First-principles data

According to r2SCAN-D4//ωB97X-D3(BJ), the gas-phase ion-pair formation e⁻ + GeBr2I2 → GeBrI2⁺ + Br⁻ + e⁻ (remark: not checked against measurements) has a thermochemical threshold at 0 K of 7.39 eV.